Simulation summary

Q: What does transition-state theory on optB88-vdW//r²SCAN+rVV10 (no better than guessing on published processes) give for the initial uptake of MoO2Cl2 with no inhibitor on Ru(0001), with a full layer of H in fcc hollows versus amorphous HfO2 with 6.7 OH per nm² (P$_{prec}$ = 10 Pa) (remark: r2SCAN+rVV10 missed its lab check on sticking probabilities; first steps on ideal surfaces, not a film's selectivity; one patch of a glass that a learned potential made; the limits are for a further step that takes 1 s or no time; this approach missed its lab check on selectivity; uptake on H-covered Ru may be too low)?
A: The lower limit of log10 of the uptake rate on H-covered Ru over that on HfO2 (250 °C) is -16.8, the lower limit of log10 of the uptake rate on H-covered Ru over that on HfO2 (400 °C) is -16.8, the lower limit of log10 of the uptake rate on H-covered Ru over that on HfO2 (550 °C) is -16.8, the upper limit of log10 of the uptake rate on H-covered Ru over that on HfO2 (250 °C) is -10.6, the upper limit of log10 of the uptake rate on H-covered Ru over that on HfO2 (400 °C) is -9.1 and the upper limit of log10 of the uptake rate on H-covered Ru over that on HfO2 (550 °C) is -8.0.